Task: estimate the r2SCAN+U result for Cl6 Pu1 U1 in R-3.
Answer: hole effective mass in the ab plane 46 mₑ and effective mass of holes in the c direction 30 mₑ

Q: What does r2SCAN+rVV10 give for H1 I1 Li1 in C2/m?
A: The hole effective mass at 16° from the normal to the bc plane is 4.2 mₑ, the hole eff. mass (b direction) is 5.7 mₑ and the hole effective mass at 16 degrees from the crystallographic c direction is 18 mₑ.

Task: estimate the DFT (r2SCAN) result for B1 H4 K1 in P4_2/nmc.
Answer: hole effective mass in the ab plane 2.5 mₑ and effective mass of holes in the c direction 14 mₑ

Task: estimate the DFT (r2SCAN) result for stillwellite-type SrBPO5.
Answer: hole effective mass in the ab plane 8.5 mₑ and effective mass of holes in the c direction 0.62 mₑ

Task: estimate the r2SCAN+rVV10 result for Fr1 Gd1 Hg1 S3 in Cmcm.
Answer: hole effective mass along the a axis 0.70 mₑ, effective mass of holes in the c direction 1.9 mₑ and hole eff. mass (b direction) 4.1 mₑ

Task: estimate the r2SCAN+rVV10 result for Cl1 F6 Na1 in C2/m.
Answer: hole mass 20° off [101] 1.6 mₑ, hole eff. mass (b direction) 2.3 mₑ and hole mass 11° off [10−1] 15 mₑ

Q: What does r2SCAN+rVV10 give for C6H14Cl3N2NaO8 in P-1?
A: The hole effective mass along the a axis is 1.8 mₑ and the mh* (2° from b) is 17 mₑ.

Q: What does DFT (r2SCAN) give for La2PuTaN5 in Cmc21?
A: The hole effective mass along the a axis is 1.5 mₑ, the effective mass of holes in the c direction is 3.5 mₑ and the hole eff. mass (b direction) is 8.6 mₑ.

Task: estimate the r2SCAN+rVV10 result for Ag1 N1 Sr2 in R3m.
Answer: hole effective mass in the ab plane 0.49 mₑ and effective mass of holes in the c direction 7.2 mₑ

Q: What does DFT (r2SCAN) give for F8 Ge1 H2 K1 in P-1?
A: The hole mass 10° off [1−1−1] is 23 mₑ and the hole mass 13° off [1−11] is 38 mₑ.

Q: What does DFT (r2SCAN) give for CoAl2Cr3S8 in R3m?
A: The hole effective mass in the ab plane is 5.8 mₑ and the effective mass of holes in the c direction is 28 mₑ.

Q: What does DFT (r2SCAN) give for Sr3Al2ZrO8 in P-3m1?
A: The hole effective mass in the ab plane is 4.9 mₑ and the effective mass of holes in the c direction is 12 mₑ.

Task: estimate the r2SCAN+rVV10 result for C5H11N13O7 in P-1.
Answer: hole effective mass at 12 degrees from the crystallographic c direction 4.9 mₑ, hole effective mass at 12° from the normal to the bc plane 17 mₑ and hole mass 2° off the (010) normal 44 mₑ

Q: What does DFT (r2SCAN) give for Al1 Ba1 F1 O4 Sr2 in I4/mcm?
A: The hole effective mass in the ab plane is 2.5 mₑ and the effective mass of holes in the c direction is 1.6 mₑ.

Task: estimate the DFT (r2SCAN) result for Ag5 O4 P1 Te1 in P4/nmm.
Answer: hole effective mass in the ab plane 0.39 mₑ and effective mass of holes in the c direction 1.6 mₑ

Task: estimate the DFT (r2SCAN) result for Na2ZnGeS4 in I-4.
Answer: hole effective mass in the ab plane 1.3 mₑ and effective mass of holes in the c direction 0.57 mₑ